Computed values

| formula | case | theory | remark | result |
|---|---|---|---|---|
| the gas-phase oxidative addition Mo(CH2CHCHCH2)2 + CH3CH2I → Mo(CH2CHCHCH2)2(C2H5)I | - | ωB97M-V//ωB97X-D3(BJ) | this method missed its lab check on transition metals' reaction enthalpies; the path may end in a higher isomer of the product | ΔrH(298 K) -158.6 kJ mol⁻¹; molar Gibbs energy change on reaction at 100 °C and a pressure of 1 bar -75.6 kJ mol⁻¹; molar Gibbs energy change on reaction at 200 °C and a pressure of 1 bar -53.2 kJ mol⁻¹; molar Gibbs energy change on reaction at 300 °C and a pressure of 1 bar -30.9 kJ mol⁻¹; molar Gibbs energy change on reaction at 400 °C and a pressure of 1 bar -8.7 kJ mol⁻¹ |
| Ge (germanium) | oxygen-nitrogen pair (Oᵢ–N_Ge), at the measured lattice, charge 0, spin 1/2, about C1 symmetry, nucleus: O with 2 Ge at 1.77 to 1.80 Å, part of the defect, 3.48 Å from the atom with the most spin | HSE06 | - | ¹⁷O quadrupolar coupling constant CQ -6.84 MHz; quadrupole asymmetry parameter 0.64; site spin magnetisation (Voronoi-cell integration) 0.008 electrons; p-orbital spin population in the atom's PAW sphere 0.003 electrons |
| α-aluminium oxide | germanium-germanium pair (Ge_Al–Ge_Al), charge +1, spin 1/2, about C3 symmetry, nucleus: O with 4 Al at 1.85 to 1.98 Å, 4.14 Å from the atom with the most spin, mean of 3 alike | HSE06 | this charge is never the stable one | isotropic hyperfine parameter a for ¹⁷O -4.39 MHz; ¹⁷O dipolar hyperfine coupling T (A∥ = a_iso + 2T) -0.71 MHz; ¹⁷O quadrupolar coupling constant CQ 2.24 MHz; quadrupole asymmetry parameter 0.71; site spin magnetisation (Voronoi-cell integration) 0.004 electrons; p-orbital spin population in the atom's PAW sphere 0.003 electrons |
| lone Sn adatom on stepped Ti(0001) at the B step (triangular microfacet) | - | transition-state theory on RPBE with PBEsol's prefactor | the same calculation in r2SCAN+rVV10 missed its lab check on barriers; the adatom is metastable, as it's lower once it enters or rearranges the surface | rate constant k(25 °C) per path for hops along the step's lower edge 2.3e+10 s⁻¹; rate constant k(100 °C) per path for hops along the step's lower edge 5.6e+10 s⁻¹ |
| reaction NiCp(NO)* → Ni(cyclo[CCHCHCHCH])(NO)* + H* on Ni/Si-terminated NiSi(111) precovered with 2.6 Si per nm² | cell cross-section 1.16 nm^2 | r²SCAN+rVV10//rev-vdW-DF2 | the same calculation in rev-vdW-DF2 missed its lab check on clean surfaces' barriers | transition-state energy referenced to the vapor-phase reactant -0.90 eV |
| grain boundary diffusion of Ta in bcc Mo along the Σ5(310)[001] symmetric tilt boundary | - | PBEsol | the same calculation in r2SCAN missed its lab check; may depend on the cell's width | Em^[001] (Ta interstitial/interstitialcy) 1.13 eV; Em^[13̄0] (Ta interstitial/interstitialcy) 2.06 eV |
| crystalline Pb(C₄H₁₀NS)₂ in which C₄H₁₀NS corresponds to SMILES CN(C)CC[S-] | molecular lattice, space group P212121, primitive-cell Z = 4 | rev-vdW-DF2 | this method missed its lab check on differences between like compounds | zero-point energy change on sublimation -1.8 kJ mol⁻¹ |
| amorphous In-Ga-Zn oxide (In:Ga:Zn = 4:1:1) | O atom (bonded to 2 In, 1 Ga and 1 Zn; 2.69 Å from the defect) at interstitial H (charge +1; as a hydroxyl; nearest metals In at 2.7 Å, Zn at 2.7 Å, Zn at 2.8 Å, In at 2.8 Å and In at 2.9 Å) | r²SCAN | not checked against measurements; a learned potential made the glass; without the cell's charged background, about 0.2 eV higher per unit of positive charge; with the core hole its sign may differ | initial-state O 1s core-level shift (CLS) from the mean O binding energy in the defect-free film 0.41 eV; O 1s binding energy shift in the initial-state approximation, relative to the same atom without the defect 0.09 eV |